Relaxed structures from a DFT study of an O vacancy holding one H in amorphous In-Mg-Zn oxide (In:Mg:Zn = 3:1:2)

They can include metastable forms and reference structures, such as a clean host or a free molecule. Learned potentials proposed many of the starting structures, and made any amorphous part.

A periodic cell (HIn36Mg12O89Zn24, charge +1), relaxed in HSE06:
162
Lattice="12.7287 0 0 0 12.7287 0 0 0 12.7287" pbc="T T T"
In 9.285 2.69 0.023
O 7.022 11.222 0.1
O 1.1 10.579 0.233
O 11.329 2.676 0.371
O 9.867 6.193 0.475
O 3.038 6.328 0.56
In 5.2 7.256 0.614
In 1.924 8.39 0.747
Zn 8.512 9.495 0.731
O 7.633 3.738 0.797
O 10.528 9.16 0.769
In 2.339 12.254 0.804
O 4.121 9.119 0.921
Zn 11.926 10.502 0.868
Zn 11.816 5.885 0.975
O 11.443 12.398 1.048
In 7.888 5.911 1.081
O 0.835 4.046 1.22
Mg 9.5 12.543 1.161
O 0.078 7.527 1.269
O 7.251 8.034 1.312
O 5.37 1.687 1.495
Zn 1.954 2.362 1.574
In 4.952 3.844 1.693
O 9.131 1.518 1.948
Mg 2.16 5.289 2.09
O 5.433 5.838 2.111
O 8.852 10.965 2.069
Zn 6.974 11.436 2.114
O 1.271 0.661 2.169
Zn 11.957 3.201 2.156
O 3.098 3.568 2.546
Mg 11.424 8.399 2.456
In 7.327 2.294 2.557
O 3.459 11.854 2.646
O 11.321 4.991 2.666
O 2.277 8.756 2.799
In 3.984 9.858 2.9
O 11.869 10.47 2.944
Zn 4.896 0.507 2.969
In 12.289 12.629 3.013
O 6.096 9.952 3.091
O 7.847 6.054 3.223
O 6.893 0.249 3.35
In 7.471 8.144 3.397
O 5.878 3.348 3.534
Zn 9.572 5.195 3.452
O 11.843 1.962 3.585
O 9.549 8.394 3.59
Mg 9.916 1.802 3.802
O 8.814 3.433 3.755
O 1.607 6.002 3.803
In 9.936 10.51 3.823
Mg 6.01 5.24 4.025
Zn 12.369 5.623 4.137
O 12.069 7.588 4.182
Zn 3.792 2.869 4.324
In 1.334 8.091 4.46
O 10.116 12.576 4.472
O 4.139 0.938 4.691
In 2.588 12.109 4.779
O 0.533 12.588 4.904
O 3.911 10.413 5.002
O 4.201 4.734 5.062
O 8.101 10.456 5.083
Mg 0.326 1.92 5.17
O 6.209 8.13 5.16
In 5.954 10.243 5.197
In 7.984 12.668 5.164
O 2.013 2.834 5.376
O 10.061 5.466 5.405
In 10.398 7.594 5.423
In 2.173 4.933 5.519
O 1.229 9.924 5.557
O 8.854 1.789 5.73
O 10.805 9.799 5.738
In 8.544 3.902 5.784
O 6.859 5.051 5.884
Zn 12.369 10.982 5.871
O 0.066 5.119 5.977
O 6.3 12.058 6.187
O 1.949 7.327 6.446
O 11.793 2.356 6.623
In 10.443 0.824 6.725
Zn 5.145 4.172 6.677
O 2.641 0.239 6.786
In 4.741 0.542 6.784
In 6.629 6.962 6.802
O 8.621 7.87 6.776
Zn 11.308 4.246 6.919
In 9.112 9.985 6.892
Mg 2.579 2.507 7.279
Zn 0.272 6.527 7.287
In 2.094 9.303 7.333
O 8.987 12.032 7.295
O 11.211 7.277 7.412
O 4.598 2.491 7.47
O 11.942 12.131 7.538
O 2.469 4.54 7.642
O 5.094 5.887 7.665
O 9.251 4.346 7.786
H 2.92 10.894 7.756
In 3.173 6.458 8.206
In 1.184 12.529 8.204
In 9.247 6.422 8.27
O 7.199 1.604 8.354
O 3.79 8.491 8.391
Zn 7.22 12.442 8.358
Zn 4.44 10.369 8.538
O 1.276 1.867 8.59
O 5.235 12.103 8.559
O 0.563 9.714 8.716
O 10.276 1.369 8.861
Mg 12.075 2.268 8.866
O 11.928 4.23 8.892
O 9.899 9.847 8.854
O 7.299 6.906 9
In 11.557 8.577 8.983
Zn 1.109 4.503 9.063
O 1.145 6.562 9.063
In 8.535 2.85 9.219
In 10.327 12.011 9.229
Mg 5.593 2.173 9.354
Mg 5.842 5.621 9.469
O 6.567 3.89 9.76
O 10.291 6.824 9.98
O 8.216 11.764 9.965
O 1.778 12.113 10.141
O 3.942 1.451 10.221
O 4.065 6.262 10.182
Zn 8.573 10.002 10.333
Zn 3.789 12.234 10.289
Zn 10.843 4.96 10.391
O 4.168 10.318 10.441
Mg 1.976 1.718 10.537
Mg 3.827 8.33 10.458
O 12.655 1.907 10.827
O 1.879 3.887 10.78
In 0.815 10.32 10.81
O 11.655 11.615 10.775
O 9.453 3.669 10.885
Zn 0.662 7.073 10.899
Zn 7.172 7.462 10.949
O 12.086 8.622 10.979
O 6.559 1.645 11.375
O 2.034 8.416 11.361
O 5.523 8.336 11.533
Zn 7.569 0.042 11.551
In 3.299 5.072 11.643
O 8.559 8.675 11.558
Zn 6.641 3.858 11.702
O 12.275 5.595 11.706
In 11.545 0.634 11.945
In 0.186 3.606 12.018
In 10.445 7.741 11.958
O 9.402 0.667 12.08
O 6.654 5.937 12.076
In 5.219 10.328 12.25
In 4.624 1.494 12.252
O 4.685 3.731 12.356
O 4.134 12.119 12.454
O 2.421 1.518 12.587
